Computed values

* Si [Fd-3m], shear plane (110), shear direction [1-10], remaining stresses zero: r²SCAN separation of the neighboring silicon atoms pulled apart most when sheared to 17.5% strain 2.367 Å, separation of the neighboring silicon atoms pulled apart most when sheared to 21% strain 2.371 Å, separation of the neighboring silicon atoms pulled apart most when sheared to 24.5% strain 2.375 Å, separation of the neighboring silicon atoms pulled apart most when sheared to 28% strain 2.378 Å, separation of the neighboring silicon atoms pulled apart most when sheared to 31.5% strain 2.382 Å, separation of the neighboring silicon atoms pulled apart most when sheared to 35% strain 2.386 Å